DFT results

## CdI2-type silicon disulfide in P-3m1, trigonal, -0.5% uniaxial strain parallel to [11-20]
r²SCAN0 results
theoretical Eg (direct): 3.883 eV

## AlGa2P2As in I-4m2, tetragonal, under biaxial strain of -1.5% in the (001) plane
DFT-LDA results
theoretical Eg (direct): 1.462 eV